Formula	Symmetry	System	Method	Remark	Work function [eV]
CuGeP$_3$Si	-	(010)-cut slab, roughly 8 angstroms thick, using the ordered phase's crystallographic axes, outermost phosphorus atoms replaced by antimony	LDA	-	4.92
tetragonal Nb$_2$Ru$_5$Ti$_3$(110) surface	No. 123	6.5-Å-thick slab	PBEsol	-	4.63
tetragonal GeHfTa(100) surface	No. 129	9.5-Å-thick slab	HSE06	-	4.28
cubic PbPd$_2$Sc(110) surface	No. 225	9.3-Å-thick slab	r2SCAN	-	4.00
tetragonal AgAuSc(110) surface	No. 107	5.0-Å-thick slab	PBEsol	-	4.01
CdSe$_5$Sn$_4$	-	(001)-cut slab, film thickness ~15 Å, {100}-oriented with respect to the parent cubic axes, Te in place of the outermost Se	vdW-DF3-opt1	doubtful	4.34
orthorhombic Al$_4$TaTi(010) surface	No. 63	6.1-Å-thick slab	WC	-	4.04
trigonal BaP$_2$Pt$_2$Y(11$\bar{2}$0) surface	No. 164	4.1-Å-thick slab	HSE12s	-	3.59
tetragonal FePd$_3$Ti$_4$(110) surface	No. 123	8.0-Å-thick slab	HSE12s	-	4.04
AuPtTi	-	(001)-cut slab, roughly 8 angstroms thick, using the ordered phase's crystallographic axes, outermost gold atoms replaced by zinc	HSE06	doubtful	4.41
tetragonal LaNiRhSbSn(100) surface	No. 129	4.4-Å-thick slab	SG4	-	3.78
PdCu3	I4/mmm	(100) surface, 5.5 Å film	BLYP	doubtful: the k-mesh, or the interpolation on it, may be too coarse	4.25
rhombohedral CoGa$_4$Ru$_2$Sc(11$\bar{2}$0) surface	No. 166	8.5-Å-thick slab	r2SCAN	-	4.49
cubic CoMgRuSi(110) surface	No. 216	12.3-Å-thick slab	vdW-DF-cx	doubtful	4.09
tetragonal F$_2$RuY$_2$(100) surface	No. 139	7.0-Å-thick slab	vdW-DF-C09	doubtful	3.15
orthorhombic C$_6$Ta$_5$Zr(010) surface	No. 65	20.1-Å-thick slab	r2SCAN	-	3.57
orthorhombic Ca$_2$O$_3$Sc(001) surface	No. 71	4.9-Å-thick slab	PBEsol	-	2.88
tetragonal Al$_2$AuCaPt(100) surface	No. 129	6.4-Å-thick slab	r2SCAN	doubtful	3.97
hexagonal ScTe(11$\bar{2}$0) surface	No. 194	6.1-Å-thick slab	r2SCAN	-	3.32
monoclinic NbW$_4$(110) surface	No. 12	8.5-Å-thick slab	HSE06	-	4.47
LiMgPdSn	F-43m	(110) surface, 9.1 Å film	r2SCAN	-	3.61
monoclinic NbSe$_6$Zr$_2$	No. 12	free-standing 2D crystal, 2 layers thick	BEEF-vdW	-	5.40
rhombohedral Co$_5$Te$_6$(10$\bar{1}$1) surface	No. 148	10.8-Å-thick slab	r2SCAN	-	4.64
GaNi$_2$Zr	-	(110)-cut slab, ~8 Å thick, outermost Ga replaced by Al	r2SCAN	-	3.87
AlSr	-	(11$\bar{2}$0)-cut slab, slab thickness of about 9 Å	r2SCAN	-	3.20
hexagonal Al$_3$CoNi$_2$Zr$_3$(10$\bar{1}$0) surface	No. 189	5.9-Å-thick slab	HSE06	-	3.47
AgIn$_2$Ni$_2$	-	(0001)-cut slab, roughly 10 angstroms thick, using the ordered phase's crystallographic axes, outermost indium atoms replaced by palladium	PBEsol	-	4.26
tetragonal Hf$_2$MoSi$_2$(100) surface	No. 127	13.2-Å-thick slab	optB88-vdW	-	3.94
tetragonal C$_3$NbTaV(110) surface	No. 107	4.4-Å-thick slab	vdW-DF2	-	3.99
Nb6MoRu	I4/mmm	(100) surface, 4.5 Å film	PBEsol	-	4.40
tetragonal Cu$_2$Hf$_2$Pd(100) surface	No. 127	13.6-Å-thick slab	r2SCAN	-	3.75
rhombohedral CGeSi$_6$(11$\bar{2}$0) surface	No. 160	7.4-Å-thick slab	PBEsol	-	4.94